## amorphous SiO₂ with a surface F density of 4.1 nm⁻², reaction F* + Hf(MeCp)2Me(OMe) → Me* + Hf(MeCp)2F(OMe) (Hf(MeCp)2Me(OMe) = methoxo(methyl)bis(methylcyclopentadienyl)hafnium), 1.45 nm² of surface per supercell
HSE06-D3(BJ)//r2SCAN+rVV10 results
remark: not checked against measurements; one patch of a glass that a learned potential made; the slab has a lower form
reaction energy from the separated reactants to the adsorbed products: -1.51 eV
overall reaction energy, separated reactants to separated products: -0.76 eV
energy required to desorb the gaseous product: 0.75 eV

## clean TiN(100), reaction [C6H5N]H* + MoO2(acac)2 → [C6H5N]MoO2(acac)* + Hacac (MoO2(acac)2 = bis(acetylacetonato)dioxomolybdenum) at a full inhibitor layer of aniline (bound by aniline → C6H6N* + ½ H2; 4.5 per nm²), less one molecule per cell,, 10 Pa gas pressure, 1.78 nm² cell
transition-state theory on r2SCAN+rVV10 results
remark: not checked against measurements; from a constrained structure, not a true saddle; its electronic state is in doubt; the top may be a constrained point on the way into the layer; with estimated vibrations
Arrhenius activation energy at 250 °C, relative to the adsorbed state: 0.46 eV
log10 of the pre-exponential factor for the reaction from the adsorbed state in s⁻¹ at 250 °C: 12.1
log10 k_fwd (k_fwd in s⁻¹, adsorbed reactant) at 250 °C: 7.7
log10 of the rate constant of the reverse reaction in s⁻¹ at 250 °C: 9.2
log10 of the reaction probability at 250 °C: -3.2

## H/Si₀.₅Ge₀.₅(100)-(2×1) (two H per dimer, one on each atom), reaction Ru(dmbd)(CO)3 → Ru(dmbd)(CO)2* + CO (Ru(dmbd)(CO)3 = tricarbonyl(2,3-dimethylbutadiene)ruthenium), 1.22 nm² of surface per supercell
r2SCAN+rVV10 results
remark: not checked against measurements; one random arrangement of the alloy
reaction energy from the separated reactants to the adsorbed products: 0.35 eV
overall reaction energy, separated reactants to separated products: 0.48 eV
energy required to desorb the gaseous product: 0.12 eV

## H-passivated Si(100)-2×1 surface (one H per dimer atom) relative to amorphous SiO₂ with 4.1 OH groups per nm², initial uptake of tetraisopropoxohafnium with no inhibitor, precursor partial pressure 10 Pa
transition-state theory on optB88-vdW//r2SCAN+rVV10 (no better than guessing on published processes) results
remark: r2SCAN+rVV10 missed its lab check on sticking probabilities; first steps on ideal surfaces, not a film's selectivity; one patch of a glass that a learned potential made; the limits are for a further step that takes 1 s or no time; the slab has a lower form; this approach missed its lab check on selectivity
log10 relative uptake rate (H-terminated Si vs. SiO₂, 150 °C, lower limit): -10.3
log10 relative uptake rate (H-terminated Si vs. SiO₂, 250 °C, lower limit): -9.5
log10 relative uptake rate (H-terminated Si vs. SiO₂, 350 °C, lower limit): -8.9
upper bound on log10 of the ratio of the uptake rate on H-terminated Si to that on SiO₂ at 150 °C: -7.4
upper bound on log10 of the ratio of the uptake rate on H-terminated Si to that on SiO₂ at 250 °C: -7.4
upper bound on log10 of the ratio of the uptake rate on H-terminated Si to that on SiO₂ at 350 °C: -7.4

## amorphous HfO₂ surface bearing 6.7 OH groups per nm², reaction O-H* + Y(MeCp)3 → O-Y(MeCp)2* + MeCpH (Y(MeCp)3 = tris(methylcyclopentadienyl)yttrium), 1.19 nm² of surface per supercell
optB88-vdW//r2SCAN+rVV10 results
remark: r2SCAN+rVV10 missed its lab check on barriers; a lower path may exist; one patch of a glass that a learned potential made
apparent activation energy relative to the separated reactants: -1.14 eV

## bare tungsten(110), reaction Hf(NEtMe)4 → Hf(NEtMe)3* + NEtMe* (Hf(NEtMe)4 = tetrakis(ethylmethylamido)hafnium) at a full inhibitor layer of butanethiol (bound by BuSH → C4H9S* + ½ H2; 6.1 per nm²), less one molecule per cell,, 10 Pa gas pressure, 1.48 nm² cell
transition-state theory on r2SCAN+rVV10 results
remark: not checked against measurements; from a constrained structure, not a true saddle; the reference layer relaxed to a lower form; with estimated vibrations
log10 of the pre-exponential factor for the reaction from the adsorbed state in s⁻¹ at 250 °C: 9.6
log10 k_fwd (k_fwd in s⁻¹, adsorbed reactant) at 250 °C: -58.8

## bare ruthenium(101̄0), reaction [C5H14NSi]* + Hf(NMe2)4 → NMe2* + [C5H14NSi]Hf(NMe2)3* (Hf(NMe2)4 = tetrakis(dimethylamido)hafnium) at a full inhibitor layer of (dimethylamino)trimethylsilane (bound by SiMe3(NMe2) → SiC5H14N* + ½ H2; 2.2 per nm²), 10 Pa gas pressure, 0.92 nm² cell
transition-state theory on rev-vdW-DF2//r2SCAN+rVV10 results
remark: not checked against measurements; a structure isn't fully relaxed; crowded by its periodic images; from a constrained structure, not a true saddle; its electronic state is in doubt; r2SCAN+rVV10's magnetism here may be an artefact; the final products' energy is unknown; with estimated vibrations
log10 of the net rate per site in s⁻¹ at 150 °C, for this reaction in the absence of competing ones: -38.6
log10 of the net rate per site in s⁻¹ at 250 °C, for this reaction in the absence of competing ones: -32.6
log10 of the net rate per site in s⁻¹ at 350 °C, for this reaction in the absence of competing ones: -28.4

## bare Cu(111), reaction HfCp2Me2 → HfC11H13* + CH3* (HfCp2Me2 = bis(cyclopentadienyl)dimethylhafnium) at a full inhibitor layer of 3-hexyne (bound by hexyne → C6H9* + ½ H2; 2.7 per nm²), 1.48 nm² cell
optB88-vdW//r2SCAN+rVV10 results
remark: not checked against measurements; a surface atom is drawn up, over an unknown barrier
reaction energy from the separated reactants to the adsorbed products: 2.15 eV

## a-Si₃N₄ with 4.3 NH₂/nm² and 4.3 NH/nm², bis(cyclopentadienyl)dihydridomolybdenum adsorbed on a full inhibitor layer of acetic acid (bound by AcOH + NH2* → C2H3O2* + NH3; 4.3 per nm²), 1.16 nm² of surface per supercell
transition-state theory on optB88-vdW//r2SCAN+rVV10 results
remark: not checked against measurements; one patch of a glass that a learned potential made; the slab has a lower form; with estimated vibrations
activation energy of non-dissociative desorption at 250 °C (Arrhenius): 0.92 eV
log10 of the first-order rate constant for molecular desorption in s⁻¹ at 150 °C: 6.0
log10 of the first-order rate constant for molecular desorption in s⁻¹ at 250 °C: 8.2
log10 of the first-order rate constant for molecular desorption in s⁻¹ at 350 °C: 9.6